{"formula": "ZB InP", "case": "P-P pair (P(In)–P(In)), charge -2, C1 symmetry, local vibrational mode: the 8th highest of 10 found about its light atoms, mostly of atoms other than the defect's P and P, in a phonon gap", "xc": "r2SCAN", "remark": "further local modes may be missing", "E_kin(atom)/E_kin(mode) for one P at 2.23 Å from the defect P": 0.03, "kinetic energy fraction of the mode localized on an In atom near the defect": 0.03}
{"formula": "the gas-phase ligand exchange SiH2ClCH2CH3 + Zn(C2H5)2 → SiH2(CH2CH3)2 + Zn(C2H5)Cl", "xc": "transition-state theory with Eckart tunneling on ωB97M-V//ωB97X-D3(BJ)", "remark": "not checked against measurements", "log₁₀[k∞(100 °C)/(cm³ molec⁻¹ s⁻¹)]": -29.3, "log₁₀[k∞(200 °C)/(cm³ molec⁻¹ s⁻¹)]": -26.5, "log₁₀[k∞(300 °C)/(cm³ molec⁻¹ s⁻¹)]": -24.6, "log₁₀[k∞(400 °C)/(cm³ molec⁻¹ s⁻¹)]": -23.3}
{"formula": "uncovered (110) surface of TiO₂ with the rutile structure", "case": "ordered monolayer of the amine C12H27N (R-NH2 → RNH2*, R = dodecyl)", "xc": "optB88-vdW on rev-vdW-DF2 geometries", "remark": "not checked against measurements; sensitive to the slab's thickness; a small difference, which magnifies errors", "energy change per molecule added on taking the packing density from 2.61 to 3.49 per nm² (negative if energy is released) [eV]": -2.0}
{"formula": "product complex of the gas-phase protolysis Rh(EtCp)(chd) + HBr → Rh(chd)Br + EtCpH", "case": "singlet; EtCpH: 1-ethylcyclopentadiene, chd: 1,3-cyclohexadiene", "xc": "ωB97X-D3(BJ)", "r(Rh–C) of the scissile bond [Å]": 2.14, "Mayer bond order (MBO) of the Rh–C bond cleaved during the reaction": 1.99, "r(H–Br) of the scissile bond [Å]": 2.59, "Mayer bond order (MBO) of the H–Br bond cleaved during the reaction": 0.00, "separation of the rhodium and bromine atoms between which the reaction forms a bond [Å]": 2.53, "MBO(Rh–Br) for the bond formed during the reaction": 0.71}
{"formula": "ceria (CeO2)", "sg": "Fm-3m", "case": "interstitial Au", "xc": "DD-RSH-CAM", "remark": "this charge state isn't settled", "nearest-neighbour Au–O distance, charge state -1 [Å]": 2.45}
{"formula": "Si–Ge bond oxidation in SiH₂(GeH₃)-GeH₃ (SiGe model cluster) by aqueous HO₂⁻", "case": "extra explicit H2O: 2, etchant: 1 mol/L, path: alternative to lowest found, mechanism: multistep oxidation", "xc": "r2SCAN-D4/SMD//B3LYP-D4", "remark": "this method missed its lab check; rough, as a constrained structure stands in for a saddle; ωB97M-V's barriers for Ge and SiGe are far above those from measured etch rates", "overall free-energy barrier ΔG‡ (25 °C, largest climb from the reactants or any earlier minimum) [kJ/mol]": 45.2}
{"formula": "fluorinated wurtzite ZnO(0001), with 5.6 bridging F per nm²", "case": "etch step *ZnF2 + *O + HF(g) + H2O(g) → *ZnF2-F + *O-H + H2O(g), where F is shared with Zn and Zn (HF splitting its H-F bond over ZnF2 and O, with H2O as the proton's relay), 1.08 nm² cell", "xc": "ωB97M-V//r2SCAN+rVV10", "remark": "not checked against measurements; other bonds change too; the polar slab has an unscreened field; the product isn't quite the equation's", "overall reaction energy, separated reactants to separated products [eV]": -0.76, "energy of reaction from the isolated reactants to the adsorbed products, without desorption [eV]": -1.87, "E_des(product) [eV]": 1.11}
{"formula": "cubic Rh", "sg": "Fm3̄m, No. 225", "case": "ledge along [010] on the (100)-oriented surface, single-layer height, without reconstruction", "xc": "PBEsol", "remark": "not checked against measurements; not resolved from the numerical error", "step-step interaction coefficient A (energy per unit length A/w², terrace width w) [meV Å]": 98}